{"formula": "the reaction Ir(EtCp)* → Ir(cyclo[C(CHCH3)CHCHCHCH])* + H* on Si-terminated IrSi(011) (axes b < a < c)", "xc": "rev-vdW-DF2", "remark": "this method puts whole depositions too far uphill", "ΔE_r (each adsorbed species calculated separately) [eV]": -0.31}
{"formula": "bare α-Al2O3(0001)", "case": "surface Al atom (bonded to 3 O, and to Cl of the adsorbate; 0.4 Å above the adsorbate-free surface's top heavy atom; one of 2 alike) beside the adsorbed product of the step HfCl4 → HfCl3* + Cl*, coverage 0.73 per nm²", "xc": "r2SCAN+rVV10", "remark": "the product may have lower forms", "d_min(Al–O) [Å]": 1.73, "longest Al–O bond [Å]": 1.75, "Al–Cl bond length to the adsorbate [Å]": 2.30}
{"formula": "gaseous [(ZnF2)2]⁺", "case": "doublet, rearranged, cation of: zinc difluoride dimer", "xc": "ωB97X-D3(BJ)", "vibrational zero-point energy [eV]": 0.203, "highest harmonic frequency ω_max [cm^-1]": 751}
{"formula": "6-atom Cu nanocluster on the Si(100)-(2×1) surface whose dimer atoms are each terminated by one H", "case": "lowest total energy among the structures sampled, no cluster-surface reaction", "xc": "PBEsol", "remark": "the same calculation in r2SCAN+rVV10 missed its lab check; an atom lies within the surface; includes the cost of raising sunken adatoms to the surface; rests on an intact structure that is metastable against reacting with the surface; the flat form isn't level", "binding energy per atom relative to isolated adatoms (positive = bound) [eV]": 0.49, "E_detach (one atom to an isolated adatom) [eV]": 0.87}
{"formula": "P21/c-phase ZrO2 with 6.25% of cation sites Al, 6.25% of cation sites Y and 3.12% of O sites vacant to compensate charge", "case": "relaxed lattice parameters and positions (zero stress), one Zr28Al2Y2O62 SQS, no configurational averaging", "xc": "PBEsol", "average clamped static dielectric constant": 19.9, "lowest principal clamped static permittivity ε^S": 17.1, "intermediate principal static dielectric constant at constant strain": 20.7, "ε_max^S (static, largest principal value)": 21.8}
{"formula": "the reaction SiClI2* → SiClI* + I* on Si-terminated TaSi2(10-12)", "xc": "optB88-vdW//rev-vdW-DF2", "remark": "not checked against measurements; the surface itself rearranges", "ΔE_r (each adsorbed species calculated separately) [eV]": -0.35}
{"formula": "BN", "sg": "F-43m", "case": "Sn on B's site at the coherent twin boundary on (111), a rotation twin, charge +1", "xc": "r2SCAN", "Bader charge of Sn at the site nearest the fault plane [e]": 2.22, "nearest-neighbour distance of Sn at the site closest to the fault plane [Å]": 1.888, "Bader charge of Sn far from the fault [e]": 2.22, "shortest interatomic distance to Sn at a site far from the fault [Å]": 1.886}
{"formula": "Al substituting for Co at the coincidence interface of Si-terminated CoSi2(111) with Ti(0001)", "case": "substituting on the most open Co site, one solute atom per 0.86 nm², matched at 7:12 surface cells, rotated by 10.9°, Ti strained by -2.2% and -2.2%", "xc": "r2SCAN", "remark": "not checked against measurements; an idealized interface, with no sites tried inside the Ti; the partner has distorted; the host has moments that may be an artifact; the interface was relaxed in a higher electronic state", "solute binding energy relative to a substitutional site in bulk CoSi2, negative if bound [eV]": -0.46}
{"formula": "pristine (100) face of TiN", "case": "ordered monolayer of the thiol C11H24OS (R-SH → RS* + ½ H2, R = 11-hydroxyundecyl), molecules packed at 3.2 per nm², 2 to a cell", "xc": "BEEF-vdW on rev-vdW-DF2 geometries", "remark": "this kind of calculation missed its lab check; such changes were mostly too negative", "work function difference (coated minus uncoated) [eV]": 1.12}
{"formula": "a-TiO2 slab with 4.1 surface OH per nm²", "case": "reaction O-H* + Hf(NMe2)4 → O-Hf(NMe2)3* + HNMe2 (Hf(NMe2)4 = tetrakis(dimethylamido)hafnium) at a full inhibitor layer of pyridine (bound by pyridine + H* → C5H6N*; 1.4 per nm²), surface cell area 1.46 nm², p = 10 Pa", "xc": "transition-state theory on optB88-vdW//r2SCAN+rVV10", "remark": "not checked against measurements; from a constrained structure, not a true saddle; includes a rearrangement of the surface; one patch of a glass that a learned potential made; the reference layer relaxed to a lower form; with estimated vibrations", "log10(k_rev/s⁻¹) at 250 °C": 3.1}
{"formula": "3C-silicon carbide", "case": "O(C)-V(Si) complex, 3C polytype, charge +1, spin 3/2, about C3v symmetry, nucleus: Si with 4 C at 1.88 to 1.89 Å, 4.6 Å from the atom with the most spin, mean of 3 alike", "xc": "DD-PBE0 on HSE06 geometries", "remark": "a state with opposed spins is lower; not HSE06's ground state", "integrated spin magnetization in the atom's Voronoi volume [electrons]": 0.007}
{"formula": "a-InGaZnO4 cooled at a rate of 3 × 10¹² K/s", "case": "H atom (neighbours Zn at 1.81 Å (which has 4 O), Zn at 2.13 Å (4 O); nearest O at 2.35 and 2.39 Å) with the most spin in its sphere at interstitial H (charge 0; as H on metal; nearest metals Zn at 1.8 Å, Zn at 2.1 Å, In at 2.6 Å, Zn at 2.8 Å and In at 3.1 Å)", "xc": "r2SCAN", "remark": "a learned potential made the glass; the structure isn't a minimum in HSE06; this form is never the stable one in HSE06", "s-projected atomic spin population (PAW sphere) [electrons]": 0.273}
{"formula": "gaseous Si(NMe2)⁻", "case": "triplet, anion of: (dimethylamido)silicon", "xc": "ωB97X-D3(BJ)", "remark": "a ground state's spin is unsure", "charge on the Si atom from Hirshfeld population analysis (HPA) [e]": -0.58, "dimethylamido ligand charge (Hirshfeld) [e]": -0.42, "Hirshfeld N_α − N_β for the Si atom": 1.68, "Hirshfeld ρ_spin(NMe₂)": 0.32}
{"formula": "amorphous In-Ga-Zn oxide (In:Ga:Zn = 1:1:2)", "case": "O atom (bonded to 1 In and 3 Zn at 1.95 to 2.16 Å), defect-free, quenched sample 6", "xc": "HSE06 on r2SCAN geometries", "remark": "such values missed their lab check; a learned potential made the glass", "nuclear quadrupole coupling constant C_Q of ¹⁷O [MHz]": -2.53}
{"formula": "single Ru interstitial in borosilicate glass containing four B per 15 Si atoms", "case": "charge state 0, averaged over the lowest-energy site in each cell", "xc": "r2SCAN", "remark": "the glass is a bond-switching model", "atoms-in-molecules (AIM) charge on Ru [e]": 0.42, "total magnetisation [μB]": 2}
{"formula": "hydroxylated monoclinic HfO2(-111), with 2.3 terminal OH and 2.3 bridging OH per nm²", "case": "surface Hf atom (bonded to 5 O, and to O of the adsorbate; 1.5 Å below the adsorbate-free surface's top heavy atom) beside intact adsorbed MeCHO, coverage 0.76 per nm²", "xc": "HSE06 ΔSCF on r2SCAN+rVV10 geometries", "remark": "its lab check passed, but had no case like this; a bond of the surface opens; less sure for a transition metal in a compound", "Hf 4f7/2 relative binding energy (substrate line set to zero) [eV]": -0.09}